We ran r2SCAN meta-GGA on MgTaRhIr (F-43m) and found that its electronic density of states N(E_F) with SO coupling is 0.73 per eV per atom and its cohesive energy with SOC is 5.86 eV atom⁻¹.